DFT results

C10H7F2N3O in P-1, at 1 GPa
functional: PBEsol+D3
hole mass (harmonic mean over directions): 2.352 m_e

LuTaO4 in Cmc21, +1% uniaxial strain along [001]
functional: LAK
hole mass (harmonic mean over directions): 1.919 m_e

orthorhombic Li2HgGeS2Se2 in Fmm2, +1% isotropic strain within the (001) plane
functional: GLLB-SC
remark: doubtful
hole mass (harmonic mean over directions): 0.649 m_e

tetragonal Ca2Sr2SiGe in P-4m2
functional: vdW-DF-C09
remark: doubtful
hole mass (harmonic mean over directions): 0.567 m_e

tetragonal Al2SnTe in I-42d
functional: TM
remark: doubtful
hole mass (harmonic mean over directions): 0.223 m_e

tetragonal LiAgSO4 in I-4
functional: TASK
remark: doubtful
hole mass (harmonic mean over directions): 7.160 m_e

triclinic C14H12Ag2F6N4O4 in P-1
functional: r2SCAN+rVV10
hole mass (harmonic mean over directions): 2.833 m_e

MnCN2 in P63/mmc
functional: r2SCAN meta-GGA
remark: not the ground state
hole mass (harmonic mean over directions): 0.869 m_e
shear modulus (Hill average): 29.68 GPa
Young's modulus (Hill average): 81.47 GPa
elastic constant C11: 138.4 GPa
elastic constant C12: 57.43 GPa
elastic constant C13: 78.43 GPa

Sc2S2Te in Immm
functional: AM05
hole mass (harmonic mean over directions): 0.252 m_e

monoclinic Mg2Cd2HgTe5 in Cm, +2% isotropic strain within the (001) plane
functional: r2SCAN meta-GGA
hole mass (harmonic mean over directions): 0.303 m_e
energy relative to the unstrained cell: 4.044 meV/atom
mean in-plane stress, positive in tension: 0.959 GPa

monoclinic Pb6STe5 in C2/m, -2% isotropic strain within the (010) plane
functional: DFT (PBEsol)
remark: doubtful: the gap is so narrow that the bands may be inverted
hole mass (harmonic mean over directions): 0.094 m_e

orthorhombic ZnHg3S2Se2 in Fmm2
functional: HLE16
hole mass (harmonic mean over directions): 0.273 m_e